Y₅RhTe₄ (I4/mmm) | r2SCAN+rVV10 | avg. Im ε_inter for λ from 800 to 2500 nm: 11
Zr₃Ni₄Ge₂Si₂ (Immm) | r²SCAN | avg. Im ε_inter for λ from 800 to 2500 nm: 32